First-principles data

Task: estimate the DFT-r2SCAN result for the (110) surface of Zr2Pt2GaSb (space group I-42d) (8.8 Å film).
Answer: mean distance to the nearest neighbour 2.625 Å, distance between the film's outermost nuclei 7.133 Å and shortest distance between two atoms 2.576 Å

Q: What does MACE-MPA-0 (machine-learned potential) give for Ba3Au4Cu2 (space group C2/m)?
A: The lowest optical phonon at the zone centre (negative if imaginary) is 39.21 cm⁻¹.

Q: What does DFT-r2SCAN give for the (110) surface of Al3PAsSb (space group C2221) (11.0 Å film)?
A: The ionization energy is 4.46 eV.

Task: estimate the PBEsol+D3(BJ) result for the (100) surface plane of SrCa₂Zn₂ intermetallic (space group Cmmm) (6.6-Å-thick slab) (remark: doubtful).
Answer: density of states within about 0.2 eV of the Fermi level 0.908 states/eV per atom

Q: What does r²SCAN+rVV10 give for the (100) surface plane of potassium manganese iodide (K₂MnI₅) (space group I4mm) (4.2-Å-thick slab)?
A: The ionization energy is 6.02 eV.

Task: estimate the DFT-PBEsol result for a phosphorus dopant on a sulfur site in a sheet of hafnium disulphide (on 1 of 24 sublattice sites) (remark: doubtful).
Answer: work function 6.33 eV

Task: estimate the DFT-HSE06 result for a neutral In-on-Co antisite in InCoTiS3 (space group P21/m) (36-atom cell) (remark: doubtful: the average over energy may be far from the value at the Fermi level itself, and can even change the other way).
Answer: density of states within about 0.4 eV of the Fermi level 0.049 states/eV per atom and spin polarisation near the Fermi level -77.74 %

Q: What does SevenNet-l3i5 (machine-learned potential) give for Mg3PdIn (space group C2/m)?
A: The bulk modulus is 44 GPa.

Q: What does DFT-HSE06 give for Cd₄HgS₃Se₂(010) (space group R3m) (8.4-Å-thick slab)?
A: The theoretical band gap is 2.24 eV.

Task: estimate the GAM result for a hafnium dopant on a tantalum site (14-fold site) in Ta₃W₂Mo₄ intermetallic (space group P-3m1) (on 1 of 12 sublattice sites).
Answer: density of states within about 0.4 eV of the Fermi level 0.595 states/eV per atom

Task: estimate the DFT-PBEsol result for Ag₂Cu₃Al₈ intermetallic (space group Cmmm) (remark: without LO-TO splitting).
Answer: highest zone-center phonon frequency 331 cm-1

Q: What does DFT-PBEsol give for a rhodium dopant on a palladium site in pyrite-type palladium dinitride (space group Pa-3) (on 1 of 8 sublattice sites) (remark: doubtful)?
A: The substitution energy is -0.72 eV.